Within vdW-DF3-opt2, a neutral Ga-on-Te antisite (site 3 of 3) in SbGaTe3 (P-1) (30-atom cell, from the pure elements) (remark: doubtful: it includes the strain energy of another functional's geometry) is found to have a ΔE$_{f}$ of 0.63 eV.
Within optB86b-vdW, a neutral Pb self-interstitial (Pb$_\text{i}$) in Pb6 Se3 Sn2 Te5 (Amm2) (32-atom supercell, referenced to the pure elements) (remark: doubtful: it includes the strain energy of another functional's geometry) is found to have a ΔE$_{f}$ of 2.24 eV.